Computed values

According to r2SCAN+rVV10, neutral H in an interstitial position (H_i) in KScSe2 (space group R-3m, rhombohedral) (supercell size: 28 atoms, reference: pure elements) has a ΔE_f of 1.87 eV.

According to PBEsol+D3, B8As3P5 (space group Cm, monoclinic) (remark: doubtful: it includes the strain energy of another functional's geometry) has a formation energy per atom of -0.29 eV/atom.

According to BEEF-vdW, As on the C site (As_C) (site 3 of 3) in silver(I) tricyanomethanide (AgC4N3) (space group Ima2, orthorhombic) (1/32 substitution) has a net μ_spin per cell of 1 μB and a maximum site-projected spin moment of 0.323 μB.

At the r²SCAN level, Ca on the Mg site (Ca_Mg) (site 3 of 3) in Mg5Y3 (space group Cmmm, orthorhombic) (1/20 substitution) shows a unit cell dimension a of 7.750 Å, a length of lattice vector b of 10.63 Å, a lattice parameter c of 5.237 Å, an average bond length at the dopant site (14 nearest neighbors) of 3.533 Å and a lattice volume change on a per-atom basis of 1.776 %.